Calculated properties

amorphous 2:1:2 indium-gallium-zinc oxide, O atom (bonded to 2 Ga and 1 Zn at 1.82 to 1.98 Å), undefected host, quenched structure no. 2 by LAK on r2SCAN geometries (remark: such values missed their lab check; a learned potential made the glass) => ¹⁷O NMR quadrupolar coupling parameter C_Q 4.50 MHz
amorphous InGaZnO4 of low density (5.24 g/cm³), O atom (bonded to 1 In, 1 Ga and 1 Zn; 3.24 Å from the defect) at interstitial H (charge +1; as a hydroxyl; nearest metals Ga at 2.4 Å, Ga at 2.5 Å, Zn at 2.9 Å, Zn at 3.1 Å and Ga at 3.2 Å) by LAK on r2SCAN geometries (remark: such values missed their lab check; a learned potential made the glass) => ¹⁷O NMR quadrupolar coupling parameter C_Q 4.70 MHz
amorphous In-Ga-Zn oxide (In:Ga:Zn = 2:1:1), O atom (bonded to 3 In and 1 Ga; 2.92 Å from the defect) at an O vacancy (charge +2; the missing O was bonded to 2 In and 1 Ga; nearest metals In at 2.2 Å, Ga at 2.9 Å, Zn at 3.2 Å, In at 3.4 Å and Ga at 3.8 Å) by HSE06 on r2SCAN geometries (remark: such values missed their lab check; a learned potential made the glass) => ¹⁷O NMR quadrupolar coupling parameter C_Q -2.84 MHz
amorphous 3:2:1 indium-gallium-zinc oxide, O atom (bonded to 1 In and 2 Ga; 2.70 Å from the defect) at an O vacancy (charge +2; the missing O was bonded to 2 In and 1 Ga; nearest metals In at 2.2 Å, Ga at 2.3 Å, In at 2.6 Å, In at 3.0 Å and Ga at 3.4 Å) by HSE06 on r2SCAN geometries (remark: such values missed their lab check; a learned potential made the glass) => ¹⁷O NMR quadrupolar coupling parameter C_Q 5.69 MHz
amorphous 10:1:1 indium-gallium-zinc oxide, O atom (bonded to 3 In; to 4 In without the defect; 2.63 Å from the defect) at interstitial H (charge -1; as a hydroxyl; nearest metals In at 2.6 Å, Zn at 2.6 Å, In at 2.7 Å, In at 2.8 Å and Zn at 2.9 Å) by r2SCAN (remark: such values missed their lab check; a learned potential made the glass; it may ionize in a larger cell; metals trap two of the electrons, and in HSE06 such forms are almost never as stable as charge +1) => ¹⁷O NMR quadrupolar coupling parameter C_Q 4.98 MHz, EFG asymmetry parameter η 0.28
amorphous In-Zn oxide (In:Zn = 1:1), O atom (bonded to 2 In and 2 Zn; 3.37 Å from the defect) at interstitial H (charge -1; as a hydroxyl; nearest metals Zn at 2.4 Å, Zn at 2.4 Å, Zn at 2.5 Å, In at 2.7 Å and In at 3.0 Å) by HSE06 on r2SCAN geometries (remark: such values missed their lab check; a learned potential made the glass; it may ionize in a larger cell; metals trap two of the electrons, and in HSE06 such forms are almost never as stable as charge +1) => ¹⁷O NMR quadrupolar coupling parameter C_Q 2.55 MHz
amorphous 3:1:1 indium-gallium-zinc oxide, O atom (neighbours In at 2.18 Å (which has 5 O), In at 2.22 Å (5 O), In at 2.36 Å (6 O), In at 2.39 Å (5 O); 2.61 Å from the defect) at an O vacancy holding one H (charge +1; as H on metal; the missing O was bonded to 3 In and 1 Ga; nearest metals Ga at 2.0 Å, In at 2.3 Å, In at 2.4 Å, In at 2.5 Å and In at 2.9 Å) by HSE06 on r2SCAN geometries (remark: such values missed their lab check; a learned potential made the glass) => ¹⁷O NMR quadrupolar coupling parameter C_Q 2.07 MHz, EFG asymmetry parameter η 0.20
amorphous 1:3:6 indium-gallium-zinc oxide, O atom (bonded to 1 Ga and 3 Zn; 3.59 Å from the defect) at an O vacancy (charge 0; the missing O was bonded to 1 In, 1 Ga and 2 Zn; nearest metals Ga at 1.7 Å, Zn at 1.7 Å, Zn at 1.9 Å, In at 2.8 Å and Ga at 3.5 Å) by r2SCAN (remark: such values missed their lab check; a learned potential made the glass) => ¹⁷O NMR quadrupolar coupling parameter C_Q 4.06 MHz, EFG asymmetry parameter η 0.64
amorphous In-Ga-Zn oxide (In:Ga:Zn = 1:2:1), O atom (bonded to 1 In and 2 Ga at 1.86 to 2.19 Å), defect-free, quenched sample 1 by HSE06 on r2SCAN geometries (remark: such values missed their lab check; a learned potential made the glass) => ¹⁷O NMR quadrupolar coupling parameter C_Q 4.99 MHz
amorphous Ga-Zn mixed oxide with a molar Ga-to-Zn ratio of 1:1, O atom (bonded to 1 Ga and 2 Zn; 2.53 Å from the defect) at interstitial H (charge -1; as H on metal; nearest metals Ga at 1.6 Å, Zn at 2.4 Å, Ga at 3.0 Å, Ga at 3.2 Å and Zn at 3.3 Å) by LAK on r2SCAN geometries (remark: such values missed their lab check; a learned potential made the glass; usually not the lowest form at this charge) => ¹⁷O NMR quadrupolar coupling parameter C_Q 5.13 MHz
amorphous 2:1:3 indium-gallium-zinc oxide, O atom (bonded to 3 In and 1 Ga; to 2 In and 1 Ga without the defect; 3.36 Å from the defect) at interstitial H (charge -1; as a hydroxyl; nearest metals Zn at 2.4 Å, Zn at 2.5 Å, In at 2.6 Å, In at 2.6 Å and In at 2.7 Å) by LAK on r2SCAN geometries (remark: such values missed their lab check; a learned potential made the glass; metals trap two of the electrons, and in HSE06 such forms are almost never as stable as charge +1; includes a lasting rearrangement of the glass) => ¹⁷O NMR quadrupolar coupling parameter C_Q -1.48 MHz
amorphous In-Zn mixed oxide with a molar In-to-Zn ratio of 5:1, O atom (bonded to 4 In at 2.04 to 2.43 Å), undefected host, quenched structure no. 1 by HSE06 on r2SCAN geometries (remark: such values missed their lab check; a learned potential made the glass) => ¹⁷O NMR quadrupolar coupling parameter C_Q 3.33 MHz
amorphous In-Ga-Zn oxide (In:Ga:Zn = 4:2:3), O atom (bonded to 3 In and 1 Zn; 2.97 Å from the defect) at interstitial H (charge +1; as a hydroxyl; nearest metals Zn at 2.3 Å, Zn at 2.4 Å, Zn at 2.8 Å, In at 2.9 Å and Zn at 2.9 Å) by LAK on r2SCAN geometries (remark: such values missed their lab check; a learned potential made the glass) => ¹⁷O NMR quadrupolar coupling parameter C_Q 2.71 MHz
amorphous In-Ga-Zn oxide (In:Ga:Zn = 2:3:1), O atom (bonded to 1 In, 1 Ga and 2 Zn; 2.56 Å from the defect) at an O vacancy (charge 0; the missing O was bonded to 1 In and 2 Ga; nearest metals Ga at 1.4 Å, Ga at 1.7 Å, In at 2.3 Å, Ga at 3.5 Å and Zn at 3.6 Å) by HSE06 on r2SCAN geometries (remark: such values missed their lab check; a learned potential made the glass) => ¹⁷O NMR quadrupolar coupling parameter C_Q 3.35 MHz
amorphous In-Zn oxide (In:Zn = 1:5), O atom (bonded to 2 In and 2 Zn; to 2 In and 3 Zn without the defect; 2.44 Å from the defect) at an O vacancy (charge +2; the missing O was bonded to 3 In; nearest metals In at 2.1 Å, In at 2.3 Å, In at 2.9 Å, Zn at 2.9 Å and Zn at 3.1 Å) by r2SCAN (remark: such values missed their lab check; a learned potential made the glass; includes a lasting rearrangement of the glass) => ¹⁷O NMR quadrupolar coupling parameter C_Q -1.12 MHz, EFG asymmetry parameter η 0.45
amorphous 5:1:3 indium-gallium-zinc oxide, O atom (bonded to 2 In and 1 Ga; to 2 In, 1 Ga and 1 Zn without the defect; 2.51 Å from the defect) at an O vacancy (charge +2; the missing O was bonded to 1 Ga and 2 Zn; nearest metals Zn at 2.4 Å, Ga at 2.5 Å, Zn at 2.7 Å, Zn at 3.0 Å and Zn at 3.4 Å) by HSE06 on r2SCAN geometries (remark: such values missed their lab check; a learned potential made the glass; includes a lasting rearrangement of the glass; the sign means little, as η is near 1) => ¹⁷O NMR quadrupolar coupling parameter C_Q 4.65 MHz
amorphous In-Ga mixed oxide with a molar In-to-Ga ratio of 3:1, O atom (bonded to 3 In; 3.07 Å from the defect) (the lower in coupling of 2 such) at interstitial H (charge -1; as H on metal; nearest metals In at 1.9 Å, In at 2.0 Å, Ga at 3.0 Å, In at 3.1 Å and In at 3.4 Å) by LAK on r2SCAN geometries (remark: such values missed their lab check; a learned potential made the glass; usually not the lowest form at this charge; includes a lasting rearrangement of the glass) => ¹⁷O NMR quadrupolar coupling parameter C_Q 4.31 MHz
amorphous In-Ga-Zn oxide (In:Ga:Zn = 3:1:2), O atom (bonded to 3 In and 1 Ga; 3.15 Å from the defect) at interstitial H (charge -1; as a hydroxyl; nearest metals Ga at 2.3 Å, In at 2.7 Å, In at 2.7 Å, Zn at 3.1 Å and In at 3.2 Å) by HSE06 on r2SCAN geometries (remark: such values missed their lab check; a learned potential made the glass; metals trap two of the electrons, and in HSE06 such forms are almost never as stable as charge +1; includes a lasting rearrangement of the glass) => ¹⁷O NMR quadrupolar coupling parameter C_Q 3.90 MHz
amorphous 2:2:1 indium-gallium-zinc oxide, O atom (bonded to 1 In and 2 Ga; 3.94 Å from the defect) at interstitial H (charge -1; as a hydroxyl; nearest metals Ga at 2.3 Å, In at 2.4 Å, In at 2.4 Å, Zn at 2.5 Å and Ga at 2.5 Å) by LAK on r2SCAN geometries (remark: such values missed their lab check; a learned potential made the glass; it may ionize in a larger cell; metals trap two of the electrons, and in HSE06 such forms are almost never as stable as charge +1) => ¹⁷O NMR quadrupolar coupling parameter C_Q 5.35 MHz
amorphous 5:1:6 indium-gallium-zinc oxide, O atom (bonded to 2 In and 2 Zn; 2.43 Å from the defect) at an O vacancy (charge +2; the missing O was bonded to 2 In and 2 Zn; nearest metals In at 2.2 Å, Zn at 2.2 Å, Zn at 2.2 Å, In at 2.3 Å and Zn at 3.6 Å) by LAK on r2SCAN geometries (remark: such values missed their lab check; a learned potential made the glass; includes a lasting rearrangement of the glass; the sign means little, as η is near 1) => ¹⁷O NMR quadrupolar coupling parameter C_Q 2.18 MHz
amorphous In-Ga oxide (In:Ga = 1:5), O atom (bonded to 3 Ga; 2.44 Å from the defect) at an O vacancy holding two H (charge +2; as one H on metal and a hydroxyl; the missing O was bonded to 3 Ga; nearest metals Ga at 2.0 Å, Ga at 2.2 Å, Ga at 2.6 Å, Ga at 3.2 Å and Ga at 3.4 Å) by r2SCAN (remark: such values missed their lab check; a learned potential made the glass) => ¹⁷O NMR quadrupolar coupling parameter C_Q 6.90 MHz, EFG asymmetry parameter η 0.16
amorphous 1:3:2 indium-gallium-zinc oxide, O atom (bonded to 1 In, 1 Ga and 1 Zn at 1.85 to 2.17 Å), undefected host, quenched structure no. 7 by HSE06 on r2SCAN geometries (remark: such values missed their lab check; a learned potential made the glass) => ¹⁷O NMR quadrupolar coupling parameter C_Q 3.52 MHz
amorphous 1:1:4 indium-gallium-zinc oxide, O atom (bonded to 2 Ga and 2 Zn; 2.75 Å from the defect) at an O vacancy holding one H (charge -1; as H on metal; the missing O was bonded to 2 Ga and 1 Zn; nearest metals Ga at 1.8 Å, Zn at 1.9 Å, Ga at 2.7 Å, Ga at 3.1 Å and Ga at 3.4 Å) by LAK on r2SCAN geometries (remark: such values missed their lab check; a learned potential made the glass; it may ionize in a larger cell; metals trap two of the electrons, and in HSE06 such forms are almost never as stable as charge +1) => ¹⁷O NMR quadrupolar coupling parameter C_Q 3.59 MHz
amorphous In-Zn mixed oxide with a molar In-to-Zn ratio of 1:2, O atom (bonded to 1 In and 2 Zn at 1.90 to 2.10 Å), undefected host, quenched structure no. 1 by r2SCAN (remark: such values missed their lab check; a learned potential made the glass) => ¹⁷O NMR quadrupolar coupling parameter C_Q 3.56 MHz, EFG asymmetry parameter η 0.51
amorphous In-Zn mixed oxide with a molar In-to-Zn ratio of 1:3, O atom (bonded to 1 In and 3 Zn; 3.06 Å from the defect) (the higher in coupling of 2 such) at an O vacancy (charge +2; the missing O was bonded to 1 In and 3 Zn; nearest metals In at 2.1 Å, Zn at 2.3 Å, Zn at 2.7 Å, Zn at 3.1 Å and Zn at 3.2 Å) by r2SCAN (remark: such values missed their lab check; a learned potential made the glass) => ¹⁷O NMR quadrupolar coupling parameter C_Q 3.00 MHz, EFG asymmetry parameter η 0.48
amorphous 4:1:1 indium-gallium-zinc oxide, O atom (bonded to 4 In at 2.17 to 2.31 Å), undefected host, quenched structure no. 2 by r2SCAN with semicore states (remark: such values missed their lab check; a learned potential made the glass) => ¹⁷O NMR quadrupolar coupling parameter C_Q -1.95 MHz
amorphous 1:1:2 indium-gallium-zinc oxide, O atom (bonded to 1 In and 2 Ga; 3.66 Å from the defect) at interstitial H (charge -1; as a hydroxyl; nearest metals Ga at 2.4 Å, In at 2.6 Å, Zn at 2.9 Å, Ga at 3.1 Å and Ga at 3.3 Å) by HSE06 on r2SCAN geometries (remark: such values missed their lab check; a learned potential made the glass; metals trap two of the electrons, and in HSE06 such forms are almost never as stable as charge +1; includes a lasting rearrangement of the glass) => ¹⁷O NMR quadrupolar coupling parameter C_Q 5.79 MHz
amorphous In-Zn oxide (In:Zn = 2:1), O atom (bonded to 3 In; 2.70 Å from the defect) at an O vacancy (charge 0; the missing O was bonded to 3 In and 1 Zn; nearest metals In at 1.7 Å, Zn at 1.8 Å, In at 2.2 Å, In at 3.0 Å and In at 3.3 Å) by r2SCAN (remark: such values missed their lab check; a learned potential made the glass; it may ionize in a larger cell) => ¹⁷O NMR quadrupolar coupling parameter C_Q -3.38 MHz, EFG asymmetry parameter η 0.47
amorphous form of Ga2O3, O atom (bonded to 3 Ga at 1.86 to 1.92 Å) (the higher in coupling of 2 such), undefected host, quenched structure no. 3 by r2SCAN with semicore states (remark: such values missed their lab check; a learned potential made the glass) => ¹⁷O NMR quadrupolar coupling parameter C_Q 5.23 MHz
amorphous In-Ga oxide (In:Ga = 1:1), O atom (bonded to 1 In and 2 Ga; 3.70 Å from the defect) at interstitial H (charge +1; as a hydroxyl; nearest metals In at 2.7 Å, In at 2.7 Å, In at 2.9 Å, Ga at 2.9 Å and In at 3.0 Å) by r2SCAN (remark: such values missed their lab check; a learned potential made the glass) => ¹⁷O NMR quadrupolar coupling parameter C_Q 6.36 MHz, EFG asymmetry parameter η 0.25